## Ag3Sn (Pm-3m), on the lattice of Pt3Sn
DFT (PBE) results
DOS near E_F (about ±0.2 eV): 0.269 states/eV per atom
average electron speed at the Fermi level: 12.21 10⁵ m/s

## Sn2GeSi (Pmm2)
DFT (PBE) results
remark: doubtful
DOS near E_F (about ±0.2 eV): 0.079 states/eV per atom

## CoNi3Si4 (R3), ε_biax = -2% in the (0001) plane
DFT (PBE) results
DOS near E_F (about ±0.2 eV): 0.297 states/eV per atom
energy relative to the unstrained structure: 9.242 meV/atom
average in-plane normal stress (+ tensile, − compressive): -6.757 GPa

## TbYNi4 (F-43m)
DFT (PBEsol) results
DOS near E_F (about ±0.2 eV): 1.720 states/eV per atom
near-E_F spin polarization: -72.41 %
largest atomic spin magnetic moment: 5.782 Bohr magnetons